Simulation summary

| compound | space group | system | method | remark | result |
|---|---|---|---|---|---|
| ZrTi2N3 | P-3m1 | C_N center (site 2 of 4), 1 out of 24 | r2SCAN+D3(BJ)-ATM | - | density of states within about 0.4 eV of the Fermi level 0.370 states/eV per atom |
| Co4Pt3Pd | P4/mmm | - | HSE06 | doubtful: the cell isn't fully relaxed | density of states within about 0.4 eV of the Fermi level 0.461 states/eV per atom; spin polarisation near the Fermi level -58.15 %; largest spin moment on one atom 2.452 μB |
| Sr2Zn4InAl3 | P-4m2 | neutral Al_i center, 30 atoms per supercell | PBEsol | - | density of states within about 0.4 eV of the Fermi level 0.325 states/eV per atom |
| HfTi3Ge2 | Fmm2 | - | PBEsol | doubtful: it relaxed to a cell whose proportions differ from the given one's by over 8% | density of states within about 0.4 eV of the Fermi level 0.900 states/eV per atom |
| LaPtSn2 | P21/m | Bi_Sn center (site 1 of 3), 1 out of 16 | PBEsol | - | density of states within about 0.4 eV of the Fermi level 0.365 states/eV per atom |
| Nb2Mo4IrAl | Pm | neutral V_Al center, 32 atoms per supercell | HSE03 | - | density of states within about 0.4 eV of the Fermi level 0.854 states/eV per atom |
| Y2HfP3 | P-3m1 | - | HSE06 | - | density of states within about 0.4 eV of the Fermi level 0.204 states/eV per atom |
| Cs2NaVI6 | P-3m1 | - | WC | - | density of states within about 0.4 eV of the Fermi level 0.433 states/eV per atom; spin polarisation near the Fermi level 93.71 %; largest spin moment on one atom 2.076 μB |
| SrYPt2P2 | P-3m1 | neutral Y vacancy, 24-atom cell | MGGAC | - | density of states within about 0.4 eV of the Fermi level 0.464 states/eV per atom |
| Hf2Ta2S5Se3 | P3m1 | neutral S_Se center (site 2 of 3), 36 atoms per supercell | rVV10 | - | density of states within about 0.4 eV of the Fermi level 0.366 states/eV per atom |
| SrPd3P | Pm | - | HSE06 | - | density of states within about 0.4 eV of the Fermi level 0.294 states/eV per atom |
| LaCoSb2 | P4/nmm | neutral La_Co center, 32 atoms per supercell | r2SCAN | - | density of states within about 0.4 eV of the Fermi level 0.529 states/eV per atom; spin polarisation near the Fermi level -23.43 %; largest spin moment on one atom 1.556 μB |